At the harmonic transition-state theory on r2SCAN+rVV10//rev-vdW-DF2 level, breakdown of CCCC already adsorbed on iridium (211) into CCC* and adsorbed C (remark: the same calculation in rev-vdW-DF2 missed its lab check on barriers) shows a log10 of the forward rate constant in s⁻¹ at 200 °C of 0.0, a log10 of the forward rate constant in s⁻¹ at 300 °C of 2.3, a log10 of the forward rate constant in s⁻¹ at 400 °C of 3.9 and a common logarithm of the rate constant of the back reaction in s⁻¹ per site, at 300 °C and unit coverages of -0.1.
At the harmonic transition-state theory on rev-vdW-DF2 level, bond scission in Mo(NH)Br3* to give MoBr3* and NH* on a β-Mo2N(001) slab terminated by Mo and N atoms (remark: this method missed its lab check on barriers; the program warned about an electronic state; a reactant or product has no intact minimum) shows a log10 of the forward rate constant in s⁻¹ at 200 °C of 1.8, a log10 of the forward rate constant in s⁻¹ at 300 °C of 3.8 and a log10 of the forward rate constant in s⁻¹ at 400 °C of 5.2.
According to harmonic transition-state theory on rev-vdW-DF2, the Cl-transfer step from adsorbed MoCl2 to the Mo(110) surface, MoCl2* → MoCl* + Cl* (remark: this method missed its lab check on barriers) has a log10 of the forward rate constant in s⁻¹ at 200 °C of 8.8, a log10 of the forward rate constant in s⁻¹ at 300 °C of 9.5, a log10 of the forward rate constant in s⁻¹ at 400 °C of 10.0 and a common logarithm of the rate constant of the back reaction in s⁻¹ per site, at 300 °C and unit coverages of 9.9.
According to harmonic transition-state theory on optB88-vdW//rev-vdW-DF2, the decomposition of adsorbed SiH2Cl2 to adsorbed SiHCl2 and adsorbed H on silicon-terminated HfSi(210) (indexed with b < c < a) (remark: the same calculation in rev-vdW-DF2 missed its lab check on barriers; it probably has a faster way to split) has a log10 of the forward rate constant in s⁻¹ at 200 °C of 11.3, a log10 of the forward rate constant in s⁻¹ at 300 °C of 11.6, a log10 of the forward rate constant in s⁻¹ at 400 °C of 11.8, a common logarithm of the rate constant of the back reaction in s⁻¹ per site, at 300 °C and unit coverages of 9.5 and a log10 of the reaction probability per incident gas molecule at 300 °C of 0.0.
According to harmonic transition-state theory on optB88-vdW//rev-vdW-DF2, the loss of one H atom from adsorbed N2H4 to the N/Ti-terminated TiN(100) surface, leaving NH2NH* and H* (remark: the same calculation in rev-vdW-DF2 missed its lab check on barriers) has a log10 of the forward rate constant in s⁻¹ at 200 °C of 6.1, a log10 of the forward rate constant in s⁻¹ at 300 °C of 7.2, a log10 of the forward rate constant in s⁻¹ at 400 °C of 8.0, a common logarithm of the rate constant of the back reaction in s⁻¹ per site, at 300 °C and unit coverages of 7.5 and a log10 of the reaction probability per incident gas molecule at 300 °C of -0.6.
At the harmonic transition-state theory on RPBE//rev-vdW-DF2 level, the loss of one H atom from adsorbed CHOH to the Al/Sc-terminated Al3Sc(111) surface, leaving COH* and H* shows a log10 of the forward rate constant in s⁻¹ at 200 °C of 1.3, a log10 of the forward rate constant in s⁻¹ at 300 °C of 3.5, a log10 of the forward rate constant in s⁻¹ at 400 °C of 5.0 and a common logarithm of the rate constant of the back reaction in s⁻¹ per site, at 300 °C and unit coverages of 8.2.
According to harmonic transition-state theory on rev-vdW-DF2, the reaction Rh(C2H4)2(Cp)* → Rh(C2H4)2* + (Cp)* on Rh(111) (remark: this method missed its lab check on barriers; the path may rise further; only an estimate, as no saddle converged) has a log10 of the forward rate constant in s⁻¹ at 200 °C of 8.0, a log10 of the forward rate constant in s⁻¹ at 300 °C of 8.9, a log10 of the forward rate constant in s⁻¹ at 400 °C of 9.6, a common logarithm of the rate constant of the back reaction in s⁻¹ per site, at 300 °C and unit coverages of -7.9 and a log10 of the reaction probability per incident gas molecule at 300 °C of 0.0.
According to harmonic transition-state theory on optB88-vdW//rev-vdW-DF2, the elementary step CH3CCCCH3* + * → CH3CC* + CH3C* on Al-terminated RuAl(100) (remark: the same calculation in rev-vdW-DF2 missed its lab check on barriers; the saddle has no imaginary mode on a rigid slab) has a log10 of the forward rate constant in s⁻¹ at 200 °C of -2.3, a log10 of the forward rate constant in s⁻¹ at 300 °C of 0.3, a log10 of the forward rate constant in s⁻¹ at 400 °C of 2.1 and a common logarithm of the rate constant of the back reaction in s⁻¹ per site, at 300 °C and unit coverages of 10.1.
According to harmonic transition-state theory on rev-vdW-DF2, *SiBr3N(CH3)2 → *N(CH3)2 + *SiBr3 on the Si-terminated (111) facet of C54-TiSi2 (remark: this method missed its lab check on barriers; a lower path, on which other bonds change too, may exist; only an estimate, as no saddle converged; further bonds break past the saddle) has a log10 of the forward rate constant in s⁻¹ at 200 °C of 1.9, a log10 of the forward rate constant in s⁻¹ at 300 °C of 3.7, a log10 of the forward rate constant in s⁻¹ at 400 °C of 5.0, a common logarithm of the rate constant of the back reaction in s⁻¹ per site, at 300 °C and unit coverages of -2.7 and a log10 of the reaction probability per incident gas molecule at 300 °C of -8.7.
At the harmonic transition-state theory on optB88-vdW//rev-vdW-DF2 level, SiBr3* → SiBr2* + Br* on the Si-terminated NbSi2(10-12) surface (remark: the same calculation in rev-vdW-DF2 missed its lab check on barriers; no saddle was found on the path) shows a log10 of the forward rate constant in s⁻¹ at 200 °C of 11.9, a log10 of the forward rate constant in s⁻¹ at 300 °C of 12.2, a log10 of the forward rate constant in s⁻¹ at 400 °C of 12.4 and a common logarithm of the rate constant of the back reaction in s⁻¹ per site, at 300 °C and unit coverages of 9.0.
According to harmonic transition-state theory on r2SCAN+rVV10//rev-vdW-DF2, SiClI2* → SiClI* + I* on the Si-terminated NiSi2(111) surface (remark: the same calculation in rev-vdW-DF2 missed its lab check on barriers) has a log10 of the forward rate constant in s⁻¹ at 200 °C of 5.8, a log10 of the forward rate constant in s⁻¹ at 300 °C of 7.0, a log10 of the forward rate constant in s⁻¹ at 400 °C of 7.9 and a common logarithm of the rate constant of the back reaction in s⁻¹ per site, at 300 °C and unit coverages of 6.4.
According to harmonic transition-state theory on r2SCAN+rVV10//rev-vdW-DF2, the reaction HCN* → CN* + H* on Mo/Si-terminated tetragonal MoSi2(110) (remark: the same calculation in rev-vdW-DF2 missed its lab check on barriers; a much lower path may exist) has a log10 of the forward rate constant in s⁻¹ at 200 °C of -2.4, a log10 of the forward rate constant in s⁻¹ at 300 °C of 0.5, a log10 of the forward rate constant in s⁻¹ at 400 °C of 2.5, a common logarithm of the rate constant of the back reaction in s⁻¹ per site, at 300 °C and unit coverages of 6.8 and a log10 of the reaction probability per incident gas molecule at 300 °C of 0.0.
At the harmonic transition-state theory on r2SCAN+rVV10//rev-vdW-DF2 level, the reaction CH3C(O)2CHC(CH2)O* + O* → CH3C(O)2CHC(CH)O* + OH* on the Ru(10-11) surface (remark: the same calculation in rev-vdW-DF2 missed its lab check on barriers; close to its periodic image, so may depend on the cell's size) shows a log10 of the forward rate constant in site⁻¹ s⁻¹ at 200 °C and unit coverages of -2.9, a log10 of the forward rate constant in site⁻¹ s⁻¹ at 300 °C and unit coverages of -0.1, a log10 of the forward rate constant in site⁻¹ s⁻¹ at 400 °C and unit coverages of 1.8 and a common logarithm of the rate constant of the back reaction in s⁻¹ per site, at 300 °C and unit coverages of 4.6.
According to harmonic transition-state theory on rev-vdW-DF2, CoH(PF3)* → Co(PF3)* + H* on the Si-terminated CoSi2(111) surface (remark: this method missed its lab check on barriers) has a log10 of the forward rate constant in s⁻¹ at 200 °C of 11.8, a log10 of the forward rate constant in s⁻¹ at 300 °C of 12.1, a log10 of the forward rate constant in s⁻¹ at 400 °C of 12.3 and a common logarithm of the rate constant of the back reaction in s⁻¹ per site, at 300 °C and unit coverages of 10.8.
At the harmonic transition-state theory on optB88-vdW//rev-vdW-DF2 level, the surface reaction CN(a) → C(a) + N(a) on the Ni(111) facet (remark: the same calculation in rev-vdW-DF2 missed its lab check on barriers) shows a log10 of the forward rate constant in s⁻¹ at 200 °C of -7.3, a log10 of the forward rate constant in s⁻¹ at 300 °C of -3.9, a log10 of the forward rate constant in s⁻¹ at 400 °C of -1.4 and a common logarithm of the rate constant of the back reaction in s⁻¹ per site, at 300 °C and unit coverages of 0.9.
At the harmonic transition-state theory on r2SCAN+rVV10//rev-vdW-DF2 level, the reaction cyclo[CH(SiCl3)CHCHCHCH]* → (Cp)* + SiCl3* on Co/Si-terminated CoSi(100) (remark: the same calculation in rev-vdW-DF2 missed its lab check on barriers; the slab's lower magnetic state isn't used) shows a log10 of the forward rate constant in s⁻¹ at 200 °C of -1.8, a log10 of the forward rate constant in s⁻¹ at 300 °C of 0.7, a log10 of the forward rate constant in s⁻¹ at 400 °C of 2.6, a common logarithm of the rate constant of the back reaction in s⁻¹ per site, at 300 °C and unit coverages of -7.5 and a log10 of the reaction probability per incident gas molecule at 300 °C of -2.8.
At the harmonic transition-state theory on r2SCAN+rVV10//rev-vdW-DF2 level, the reaction CH2CH* → C2H2* + H* on Al-terminated γ-TiAl(110) (remark: the same calculation in rev-vdW-DF2 missed its lab check on barriers; the slab's lower magnetic state isn't used) shows a log10 of the forward rate constant in s⁻¹ at 200 °C of 10.1, a log10 of the forward rate constant in s⁻¹ at 300 °C of 10.6, a log10 of the forward rate constant in s⁻¹ at 400 °C of 11.0 and a common logarithm of the rate constant of the back reaction in s⁻¹ per site, at 300 °C and unit coverages of 3.8.
According to harmonic transition-state theory on r2SCAN+rVV10//rev-vdW-DF2, the reaction SiH2N(C(CH3)(NCH3))(CH3)* → Me-amd* + SiH2* on Si-terminated MnP-type RhSi(011) (axes b < a < c) (Me-amd: N,N'-dimethylacetamidinate) (remark: the same calculation in rev-vdW-DF2 missed its lab check on barriers) has a log10 of the forward rate constant in s⁻¹ at 200 °C of 5.5, a log10 of the forward rate constant in s⁻¹ at 300 °C of 6.7, a log10 of the forward rate constant in s⁻¹ at 400 °C of 7.6 and a common logarithm of the rate constant of the back reaction in s⁻¹ per site, at 300 °C and unit coverages of 8.5.
At the harmonic transition-state theory on rev-vdW-DF2 level, SiF4* → SiF3* + F* on the Si-terminated TaSi2(10-12) surface (remark: this method missed its lab check on barriers) shows a log10 of the forward rate constant in s⁻¹ at 200 °C of 4.9, a log10 of the forward rate constant in s⁻¹ at 300 °C of 6.1, a log10 of the forward rate constant in s⁻¹ at 400 °C of 6.9, a common logarithm of the rate constant of the back reaction in s⁻¹ per site, at 300 °C and unit coverages of 3.9 and a log10 of the reaction probability per incident gas molecule at 300 °C of -7.1.
At the harmonic transition-state theory on RPBE//rev-vdW-DF2 level, the ligand dissociation step Al(CH3CH(CH2)CH3)(CH3)_ads → Al(CH3CH(CH2)CH3)_ads + CH3_ads on the Al-terminated Al3Ta(110) slab (remark: no saddle, as the path falls straight to the products) shows a log10 of the forward rate constant in s⁻¹ at 200 °C of 11.0, a log10 of the forward rate constant in s⁻¹ at 300 °C of 11.3, a log10 of the forward rate constant in s⁻¹ at 400 °C of 11.5 and a common logarithm of the rate constant of the back reaction in s⁻¹ per site, at 300 °C and unit coverages of 10.9.
According to harmonic transition-state theory on r2SCAN+rVV10//rev-vdW-DF2, the elementary step SiHCH3(ad) → CH3(ad) + SiH(ad) on TiSi(210) terminated by Si atoms (axis order b < c < a) (remark: the same calculation in rev-vdW-DF2 missed its lab check on barriers) has a log10 of the forward rate constant in s⁻¹ at 200 °C of -1.7, a log10 of the forward rate constant in s⁻¹ at 300 °C of 0.9, a log10 of the forward rate constant in s⁻¹ at 400 °C of 2.7 and a common logarithm of the rate constant of the back reaction in s⁻¹ per site, at 300 °C and unit coverages of 8.3.
At the harmonic transition-state theory on optB88-vdW//rev-vdW-DF2 level, the reaction Ti(N(CH3)2)2* → Ti(CH3NCH2)(N(CH3)2)* + H* on Al-terminated Al3Ti(110) (remark: the same calculation in rev-vdW-DF2 missed its lab check on barriers; the barrier may be too low, as DFT didn't follow the whole path) shows a log10 of the forward rate constant in s⁻¹ at 200 °C of 8.4, a log10 of the forward rate constant in s⁻¹ at 300 °C of 9.1 and a log10 of the forward rate constant in s⁻¹ at 400 °C of 9.6.
According to harmonic transition-state theory on optB88-vdW//rev-vdW-DF2, the loss of one H atom from adsorbed CHNC(CH3)NCH to the Al/Co-terminated CoAl(110) surface, leaving CHNC(CH3)NC* and H* (remark: the same calculation in rev-vdW-DF2 missed its lab check on barriers) has a log10 of the forward rate constant in s⁻¹ at 200 °C of 10.8, a log10 of the forward rate constant in s⁻¹ at 300 °C of 11.2, a log10 of the forward rate constant in s⁻¹ at 400 °C of 11.5 and a common logarithm of the rate constant of the back reaction in s⁻¹ per site, at 300 °C and unit coverages of 5.4.
At the harmonic transition-state theory on rev-vdW-DF2 level, the NiSi(010) surface step CHCHCHCHC(ad) → CCHCHCHC(ad) + H(ad) (Ni/Si-terminated, cell edges b < a < c) (remark: this method missed its lab check on barriers; the surface itself rearranges) shows a log10 of the forward rate constant in s⁻¹ at 200 °C of 0.9, a log10 of the forward rate constant in s⁻¹ at 300 °C of 3.2, a log10 of the forward rate constant in s⁻¹ at 400 °C of 4.8 and a common logarithm of the rate constant of the back reaction in s⁻¹ per site, at 300 °C and unit coverages of 9.2.
At the harmonic transition-state theory on rev-vdW-DF2 level, the reaction Al(CH3)ClF* → Al(CH3)F* + Cl* on Al/Rh-terminated RhAl(110) (remark: this method missed its lab check on barriers) shows a log10 of the forward rate constant in s⁻¹ at 200 °C of 10.6, a log10 of the forward rate constant in s⁻¹ at 300 °C of 11.0, a log10 of the forward rate constant in s⁻¹ at 400 °C of 11.2, a common logarithm of the rate constant of the back reaction in s⁻¹ per site, at 300 °C and unit coverages of 10.0 and a log10 of the reaction probability per incident gas molecule at 300 °C of 0.0.
According to harmonic transition-state theory on rev-vdW-DF2, the reaction Al(Me-amd)I* → Al(Me-amd)* + I* on Al-terminated θ-CuAl2(001) (Me-amd: N,N'-dimethylacetamidinate) (remark: this method missed its lab check on barriers) has a log10 of the forward rate constant in s⁻¹ at 200 °C of 8.3, a log10 of the forward rate constant in s⁻¹ at 300 °C of 9.1, a log10 of the forward rate constant in s⁻¹ at 400 °C of 9.7 and a common logarithm of the rate constant of the back reaction in s⁻¹ per site, at 300 °C and unit coverages of 10.9.
At the harmonic transition-state theory on RPBE//rev-vdW-DF2 level, the reaction CH2NH* → CHNH* + H* on Si-terminated IrSi(011) (axes b < a < c) shows a log10 of the forward rate constant in s⁻¹ at 200 °C of 9.7, a log10 of the forward rate constant in s⁻¹ at 300 °C of 10.3, a log10 of the forward rate constant in s⁻¹ at 400 °C of 10.8, a common logarithm of the rate constant of the back reaction in s⁻¹ per site, at 300 °C and unit coverages of 7.4 and a log10 of the reaction probability per incident gas molecule at 300 °C of -0.3.
At the harmonic transition-state theory on rev-vdW-DF2 level, the step in which adsorbed WOF4 and adsorbed SiH3 react to give adsorbed WOF3 and adsorbed SiH3F on Si-terminated tetragonal WSi2(112) (remark: this method missed its lab check on barriers; the path may rise further; only an estimate, as no saddle converged) shows a log10 of the forward rate constant in site⁻¹ s⁻¹ at 200 °C and unit coverages of 8.8, a log10 of the forward rate constant in site⁻¹ s⁻¹ at 300 °C and unit coverages of 9.2, a log10 of the forward rate constant in site⁻¹ s⁻¹ at 400 °C and unit coverages of 9.4 and a common logarithm of the rate constant of the back reaction in s⁻¹ per site, at 300 °C and unit coverages of -0.7.
According to harmonic transition-state theory on RPBE//rev-vdW-DF2, the step SiH4* + F* → SiH3* + HF* on the Ru/Si-terminated (110) facet of RuSi in the CsCl structure has a log10 of the forward rate constant in site⁻¹ s⁻¹ at 200 °C and unit coverages of -0.7, a log10 of the forward rate constant in site⁻¹ s⁻¹ at 300 °C and unit coverages of 1.7, a log10 of the forward rate constant in site⁻¹ s⁻¹ at 400 °C and unit coverages of 3.4 and a common logarithm of the rate constant of the back reaction in s⁻¹ per site, at 300 °C and unit coverages of 6.2.
At the harmonic transition-state theory on r2SCAN+rVV10//rev-vdW-DF2 level, the elementary step W(CH3NCH2)* + * → W* + CH3NCH2* on W(110) (remark: the same calculation in rev-vdW-DF2 missed its lab check on barriers) shows a log10 of the forward rate constant in s⁻¹ at 200 °C of 6.6, a log10 of the forward rate constant in s⁻¹ at 300 °C of 7.8, a log10 of the forward rate constant in s⁻¹ at 400 °C of 8.6 and a common logarithm of the rate constant of the back reaction in s⁻¹ per site, at 300 °C and unit coverages of 4.3.
According to harmonic transition-state theory on optB88-vdW//rev-vdW-DF2, the O-transfer step from adsorbed CH3C(O)CHC(O)CH2O to the Cu(111) surface, CH3C(O)CHC(O)CH2O* → CH3C(O)CHC(CH2)O* + O* (remark: the same calculation in rev-vdW-DF2 missed its lab check on barriers) has a log10 of the forward rate constant in s⁻¹ at 200 °C of 3.4, a log10 of the forward rate constant in s⁻¹ at 300 °C of 5.1, a log10 of the forward rate constant in s⁻¹ at 400 °C of 6.2 and a common logarithm of the rate constant of the back reaction in s⁻¹ per site, at 300 °C and unit coverages of 6.5.